crystal, case, functional, remark, O–Si–O valence angle [deg]
cubic Y2O3, "silicon–fluorine complex (Si_Y–F_O), charge -2, C1 symmetry, atom: the defect's Si, with 2 O as neighbours", DFT (r2SCAN), the structure may be metastable in r2SCAN, 105